With DFT-LDA, we obtain for orthorhombic TaNb2CN2 [#71] a lattice constant a of 3.103 Å, a b of 4.379 Å, a c of 9.305 Å, a theoretical density of 10.69 g/cm³, a mean NN distance of 2.171 Å and a separation of the closest pair of atoms of 2.161 Å. Calculations on an ultrathin sheet of orthorhombic CrOCl [#59] (1 layer) with r2SCAN+rVV10 yield a net spin moment of 1.0 μB/atom. With DFT-LDA, we obtain for Ca substituting for Ba in cubic BaZrO3 [Pm-3m] (1 in 7) (remark: doubtful: the result may have an error that comes from the set-up or the analysis) a doped-site bond distance d_avg, averaged over the 12 nearest neighbours of 2.897 Å. With DFT (PBE), we obtain for an ultrathin sheet of Bi2Te2Se a lattice constant a of 4.331 Å and a geometric thickness (center to center of the outermost atoms) of 7.281 Å. Calculations on neutral interstitial oxygen in orthorhombic ordered Ge0.875Si0.125 [#35] (32-atom cell) with DFT (PBEsol) yield a maximum change in position of a host atom of 0.523 Å. With DFT (PBEsol), we obtain for cubic Pt3Al(111) surface (6.7 Å film) a surface energy of 2.0 J m⁻². With r2SCAN+D3(BJ), we obtain for a phosphorus dopant on a sulfur site in β-GaS [#194] (1 in 16) a total spin magnetic moment of the cell of 1 μB and a largest local magnetic moment (spin contribution) of 0.199 μB. With DFT (PBE), we obtain for a neutral selenium-site vacancy (next to 3 V) in hexagonal VTaSe4 [#187] (24-atom cell) an electronic density of states near the Fermi level (within about 0.4 eV) of 0.621 states/eV per atom, a spin polarisation near the Fermi level of 0.07 %, a total spin magnetic moment of the cell of 0.199 μB and a largest local magnetic moment (spin contribution) of 0.090 μB. With DFT (r2SCAN), we obtain for a titanium dopant on a chromium site in tetragonal NbCrN [#129] (1 in 8) an electronic density of states near the Fermi level (within about 0.4 eV) of 0.370 states/eV per atom. Calculations on orthorhombic VCrAs2(010) surface [#26] (18.5 Å film) with DFT (r2SCAN) yield an electronic density of states near the Fermi level (within about 0.2 eV) of 0.648 states/eV per atom. Calculations on a neutral titanium-site vacancy in rutile TiO2 [#136] (24-atom cell) with TPSS yield a total spin magnetic moment of the cell of 4 μB and a largest local magnetic moment (spin contribution) of 0.834 μB. With DFT (r2SCAN), we obtain for a lanthanum dopant on a thorium site in tetragonal ThSbTe [#129] (1 in 8) a lattice constant a of 4.449 Å, a c of 9.221 Å, a doped-site bond distance d_avg, averaged over the 9 nearest neighbours of 3.339 Å and a volume change per atom of 0.459 %. With AM05, we obtain for hexagonal perovskite CsMgCl3(11-20) surface (14.9 Å film) an electron affinity of 1.5 eV. Calculations on an ultrathin sheet of tetragonal Li4OI2 [#139] (3 layers) with r2SCAN+rVV10 yield an ionisation energy of 6.3 eV. With SevenNet-0+D3(BJ) (machine-learned potential), we obtain for a neutral zinc antisite on the magnesium site (site 2 of 2) in trigonal ordered Mg0.5Zn0.5O [#156] (32-atom cell, from the pure elements) an E_form of 2.5 eV. With DFT (PBE), we obtain for perovskite YCrO3(100) surface (5.6 Å film) (remark: not the ground state) a mean NN distance of 1.969 Å, a slab thickness d between the centres of the outermost atoms of 4.652 Å and a separation of the closest pair of atoms of 1.892 Å.